DFT results

According to r²SCAN, AgGa6Sn in P4/mmm, tetragonal has a density of states within about 0.4 eV of the Fermi level of 0.346 states/eV per atom. At the HISS level, Sn3Se4 in C2/m, monoclinic shows a density of states within about 0.2 eV of the Fermi level of 0.331 states/eV per atom. According to SevenNet-0 (machine-learned potential), La2ZnPtO6(11-20) surface in R-3, rhombohedral (11.4-Å-thick slab) has a surface energy of 0.84 J/m². According to PET-OMAD-S (machine-learned potential), Ba4Ca3MgGe4 in Pm, monoclinic has a bulk modulus of 31 GPa.